First-principles data

crystal, space group, functional, result
ordered In0.5Ga0.5AlO3, "R3, no. 146", WC, theoretical Eg (direct) 3.032 eV
H2CoO2, C2/m, PBE0, theoretical electronic band gap 4.5 eV